{"formula": "rhombohedral yttrium oxyfluoride", "case": "carbon diffusing interstitially, net charge +4", "xc": "HSE06", "remark": "In r2SCAN a form with the displaced host atom further from the guest, or the host further rearranged, lies up to 0.2 eV below the lowest compact form; In r2SCAN the search met a form with two or more host atoms on other elements' sites, 1.8 eV under the path's top; r2SCAN's value in the smaller cell, where this and the later corrections are taken, differs from the larger cell's by 0.26 eV; this method missed its lab check", "migration barrier (within the (0 0 1) plane) [eV]": 1.35}
{"formula": "Mg3Nb2O8", "sg": "Cmce, orthorhombic", "case": "lithium on the magnesium site, 8e site (0.25, 0.13, 0.25)", "xc": "r2SCAN with HSE06 band edges", "remark": "further charges may be stable", "unpaired electrons (charge 0)": 1, "unpaired electrons (charge -1)": 0.00}
{"formula": "Ba2MoO6Y", "sg": "P-1, triclinic", "case": "(001) face, top layer YMoO4, then O, from the bulk band edges", "xc": "HSE06", "electron affinity [eV]": 2.9}
{"formula": "CsAgF3", "sg": "I4/mcm", "case": "(110) surface, ending in half a plane of Cs over F, from the bulk band edges", "xc": "HSE06", "electron affinity [eV]": 4.0}
{"formula": "Cd3SSe2", "sg": "Cc, monoclinic", "case": "missing cadmium atom, lattice site 4a (0.02 0.42 0.01), growth environment most favourable for its incorporation", "xc": "r2SCAN+rVV10 with HSE06 band edges", "formation energy with Fermi level at valence band top (charge +4) [eV]": 2.33, "formation energy with Fermi level at valence band top (charge +2) [eV]": 1.53, "formation energy with Fermi level at valence band top (charge 0) [eV]": 2.41, "formation energy with Fermi level at valence band top (charge -1) [eV]": 2.69, "formation energy with Fermi level at valence band top (charge -2) [eV]": 3.73}
{"formula": "δ-strontium metasilicate", "case": "(100) face, top layer O, then O and Sr, from the bulk band edges", "xc": "r2SCAN", "electron affinity [eV]": 2.0}
{"formula": "In2GeSe4", "sg": "C2/m", "case": "(100) surface, ending in half a plane of Ge over Se", "xc": "r2SCAN+rVV10", "outer atoms move out from slab middle (Ge) [Å]": -0.35}
{"formula": "hafnia (HfO2)", "sg": "Pca21, orthorhombic", "case": "aluminum on the hafnium site neighboring tantalum on the hafnium site", "xc": "r2SCAN", "remark": "some electrons of Al_Hf–Ta_Hf(-6) may be the host's own; Al_Hf–Ta_Hf(-6) may not be converged", "metastable transition level above valence band (-6/-7) [eV]": 5.26}
{"formula": "yttrium tantalate (YTaO4)", "sg": "P21/c, monoclinic", "case": "(001) face, top layer O, then O and YTa", "xc": "r2SCAN", "surface energy [J/m²]": 1.3}
{"formula": "ScSn2YZn2", "sg": "P63/mmc, hexagonal", "case": "(10-10) face, top layer ZnSn, then YSc", "xc": "r2SCAN", "outer atoms move out from slab middle (Zn) [Å]": 0.25, "outer atoms move out from slab middle (Sn) [Å]": -0.02}
{"formula": "Gd2HfO5", "sg": "Cmcm, orthorhombic", "case": "(001) face, top layer Gd, then O, from the bulk band edges", "xc": "HSE06", "electron affinity [eV]": -0.7}
{"formula": "gadolinium ditelluride (GdTe2)", "sg": "P4/nmm, tetragonal", "case": "(001) face, top layer Te, then Gd", "xc": "r2SCAN+rVV10", "moment within spheres of topmost atoms (Gd) [μB]": 7.06}
{"formula": "Mg3HgS4", "sg": "Pmn21", "case": "Al on Mg's site, site 2a at 0 0.17 0", "xc": "r2SCAN with HSE06 band edges", "remark": "further charges may be stable", "zero phonon line (hole capture at charge 0) [eV]": 2.77, "relaxation energy (hole capture at charge 0) [eV]": 0.84, "mean phonon energy (hole capture at charge 0) [meV]": 28, "lower bound on the Huang Rhys factor (hole capture at charge 0)": 29.6, "classical barrier to nonradiative capture (hole capture at charge 0) [eV]": 1.11, "emission peak if radiative (hole capture at charge 0) [eV]": 1.93}
{"formula": "Al7FO16Sr6", "sg": "I-42d, tetragonal", "case": "oxygen-on-fluorine antisite, under the most favorable growth conditions for the defect", "xc": "r2SCAN with HSE06 band edges", "remark": "further charges may be stable", "formation energy with Fermi level in mid gap [eV]": 1.19}
{"formula": "La5Bi2O12", "sg": "C2/m", "case": "(110) surface, ending in LaO2 over 2 O and, on the other side, ending in 2 O over Bi", "xc": "r2SCAN", "mean surface energy [J/m²]": 0.66, "mean tensile surface stress averaged over directions [N/m]": 0.5}
{"formula": "potassium hydroxide (KOH)", "sg": "P21/c, monoclinic", "case": "(100) face, top layer H, then O, from the bulk band edges", "xc": "HSE06", "ionization potential [eV]": 4.7}